- BiMoO4 in Pnc2, neutral Bi-on-Mo antisite, 24-atom cell, from the pure elements: HSE06 (remark: doubtful: it includes the strain energy of another functional's geometry) ΔE_f 2.22 eV
- Ca2Ga2Sr in P4/mbm, neutral vacancy on the Ga sublattice, 30-atom cell, from the pure elements: HSE06 (remark: doubtful: it includes the strain energy of another functional's geometry) ΔE_f 1.03 eV
- Ge2TaTi2 in P4/mbm, neutral vacancy on the Ti sublattice, 30-atom cell, from the pure elements: PBEsol ΔE_f 3.30 eV
- AlCLaY2 in P4/mmm, neutral Al-on-La antisite, 40-atom cell, from the pure elements: r²SCAN+SOC ΔE_f 1.33 eV
- AlCaF6In in P312, neutral Cu interstitial defect, 27-atom cell, from the pure elements: AM05 (remark: doubtful: it includes the strain energy of another functional's geometry) ΔE_f 3.23 eV
- ordered Si0.5Ge0.375Sn0.125 in Cmm2, neutral vacancy on the Ge sublattice (next to 1 Ge, 2 Si and 1 Sn), 32-atom cell, from the pure elements: BEEF-vdW (remark: doubtful: it includes the strain energy of another functional's geometry) ΔE_f 1.84 eV
- ZrTiSe3Te in P3m1, neutral Te vacancy, 54-atom cell, from the pure elements: vdW-DF2 (remark: doubtful: it includes the strain energy of another functional's geometry) ΔE_f 1.23 eV
- Cd2OS in Pnma, neutral Cd self-interstitial, 32-atom cell, from the pure elements: BEEF-vdW (remark: doubtful: it includes the strain energy of another functional's geometry) ΔE_f 2.32 eV
- CaHf2N4Sc in Imma, neutral vacancy on the N sublattice (next to 2 Ca, 3 Hf and 1 Sc), 32-atom cell, from the pure elements: BEEF-vdW (remark: doubtful: it includes the strain energy of another functional's geometry) ΔE_f 3.92 eV
- CoC4N2H4Cl2, neutral C vacancy in a sheet, 26-atom cell, from the pure elements: LDA (remark: doubtful: it includes the strain energy of another functional's geometry) ΔE_f 1.86 eV
- S3Se2Y6 in P-1, neutral Se-on-Y antisite (next to 3 S and 3 Se), 33-atom cell, from the pure elements: r2SCAN ΔE_f 2.59 eV
- Al6As3PSb2 in Pm, neutral vacancy on the Sb sublattice (site 1 of 2), 24-atom cell, from the pure elements: HSE06 (remark: doubtful: it includes the strain energy of another functional's geometry) ΔE_f 3.72 eV
- V2W in I4/mmm, neutral O interstitial defect, 27-atom cell, V-rich: PBEsol ΔE_f -2.78 eV
- Ag4Se8Sn3 in R-3m, neutral Se-on-Sn antisite, 30-atom cell, from the pure elements: PET-MAD-S 1.6 (machine-learned potential) ΔE_f 1.94 eV
- KTlTeSe4 in Cm, neutral Te-on-Se antisite (site 2 of 2), 28-atom cell, from the pure elements: HSE06 (remark: doubtful: it includes the strain energy of another functional's geometry) ΔE_f 0.17 eV
- Ba2PoMnO6 in Fm-3m, neutral Mn-on-Po antisite, 40-atom cell, from the pure elements: TM (remark: not the ground state; doubtful: it includes the strain energy of another functional's geometry) ΔE_f -0.82 eV